DFT results

μ-Co6Nb7; r²SCAN with spin–orbit coupling; magnetic anisotropy constant: 0.46 MJ/m³; magnetic anisotropy energy: 0.089 meV per magnetic atom
tetragonal GaCr2V3 [#123]; r²SCAN with spin–orbit coupling; magnetic anisotropy constant: -0.41 MJ/m³; magnetic anisotropy energy: -0.041 meV per magnetic atom